Formula & Space group & Case & Theory & Substitution energy [eV] \\
\hline
ordered CdS0.75Te0.25 & Pm, #6 & In incorporated on the Cd sublattice (InCd) (site 2 of 4), sublattice concentration 1/16 & PET-OMat-S (machine-learned potential) & 0.55 \\
O5VY2 & C2/c, #15 & Sb incorporated on the vanadium sublattice (Sb_V), sublattice concentration 1/4 & r2SCAN & 3.87 \\